Crystal; Space group; System; Method; Remark; Result; measured
NbAg₂; P6/mmm, #191; shear strain of +2.25% between the [0001] and [11̄00] directions; LDA; -; "electronic DOS in a window of about ±0.2 eV centered on the Fermi energy 0.308 states/eV per atom; mean carrier speed at the Fermi energy 5.146 10⁵ m/s; ΔE vs. the undeformed cell 1.117 meV/atom; shear stress τ 0.990 GPa"; -
Li₃BiSe₄; I4̄2m, #121; -; r²SCAN+D3(BJ); doubtful; effective mass of electrons 0.56 mₑ; -
rock salt rubidium fluoride; -; -2% strain applied along the [110] axis; HSEsol; -; theoretical bandgap 7.61 eV; unstrained RbF (Fm-3m): band gap 10.4 eV
LiSc₄Ru₂; R3̄m, #166; -; PBEsol; -; volume 18.4 Å³/atom; -
beta-cristobalite-type germanium(IV) oxide; I4̄2d, #122; -; PBEsol; -; "Hill-averaged shear modulus GH 17.00 GPa; Hill-averaged Young's modulus 42.02 GPa; C11 59.68 GPa; C12 -6.36 GPa; C13 22.43 GPa"; "GeO2 (amorphous, glass): Young's modulus 43.3 GPa; GeO2 (amorphous, vitreous): shear modulus 18.9 GPa (77 K)"
oxovanadium(V) phosphate; P4₂/mbc, #135; +1% strain applied along the [001] axis; r²SCAN+D3(BJ); -; effective mass of electrons 2.95 mₑ; -
distorted 1T-niobium(IV) telluride; -; +0.75% strain applied along the [010] axis; TASK; -; electronic DOS in a window of about ±0.2 eV centered on the Fermi energy 0.390 states/eV per atom; -
hexagonal digallium trisulfide; -; -; HSE06; -; theoretical smallest valence-to-conduction band gap at the same k-point 2.972 eV; Ga2S3 (Cc): band gap 3.4 eV
ordered Ba₀.₅Sr₀.₅AuSF; P4mm, #99; -; HSE06; -; heat of formation -2.00 eV atom⁻¹; -
MgCu₅; P6̄2m, #189; -; r2SCAN; -; theoretical bandgap 0.00 eV; -
rhombohedral tungsten(IV) sulfide; -; shear strain of +4.5% between the [11̄00] and [112̄0] directions; TASK; doubtful; effective mass of electrons 0.61 mₑ; -
CoPd₂Ge₄; C2/m, #12; -; PBEsol; -; electronic DOS in a window of about ±0.2 eV centered on the Fermi energy 0.380 states/eV per atom; -